r2SCAN run on Li2NbF6 in P-31m, (10-10) surface, 17.1 Å film finished: average nearest-neighbor distance ⟨d_NN⟩ = 1.960 Å, slab thickness d between the centres of the outermost atoms = 15.51 Å, separation of the closest pair of atoms = 1.853 Å
EAM (force field) run on monoclinic CuAl11 in C2/m finished: lowest zone-center optical phonon frequency (negative if imaginary) = 74.48 cm^-1
r2SCAN+rVV10 run on rhombohedral tetracesium lead hexabromide, Au-on-Pb substitution, substitution level 1/4 (remark: doubtful: it includes the strain energy of another functional's geometry) finished: ΔE_sub = 3.2 eV
PBEsol run on Ca2CoNiN2 in Pmmm, neutral N vacancy (next to 2 Ni), 24-atom cell, from the pure elements (remark: doubtful) finished: ΔE_f = 3.1 eV
HISS run on austenite (iron), substitutional Co dopant, with 6.25% cobalt (remark: doubtful: the run may have ended in a false, metastable or unconverged electronic or spin state) finished: electronic density of states near the Fermi level (within about 0.4 eV) = 0.476 states/eV per atom, spin polarisation in the vicinity of the Fermi level = -51.77 %, total spin moment m_s of the cell = 48.54 Bohr magnetons, max. atomic spin moment m_s = 3.252 Bohr magnetons
r2SCAN run on orthorhombic Ta4V2MnCo5 in Amm2 finished: average distance from Co to its 12 nearest neighbors = 2.618 Å
r2SCAN run on rhombohedral aluminum carbide, F-on-C substitution (6-fold site), substitution level 1/21 finished: ΔE_sub = -0.7 eV
WC run on Mg2Cd2SeTe3 in R3m, V substituting for Cd (next to 4 Te), 1 in 8 finished: total spin moment m_s of the cell = 2.911 Bohr magnetons, max. atomic spin moment m_s = 2.877 Bohr magnetons